{"formula": "clean Pt(111) surface", "case": "reaction MoCl5 → MoCl4* + Cl* at a full inhibitor layer of butanethiol (bound by BuSH → C4H9S* + ½ H2; 5.4 per nm²), 1.67 nm² surface unit cell", "xc": "rev-vdW-DF2//r2SCAN+rVV10", "remark": "not checked against measurements; an unconfirmed saddle; includes a rearrangement of the surface; the inhibitors move aside, over an unknown barrier", "transition-state energy (relative to the separated reactants) [eV]": 1.40, "shift of the transition-state energy by the inhibitor (inhibited less uninhibited surface, each at its best site) [eV]": 3.76}